Computed values

crystal & space group & method & remark & EST(h⁺) [eV] \\
\hline
CdZn2S3 & Cc & DFT (r2SCAN) & no self-trapped carrier was found & 0.00 \\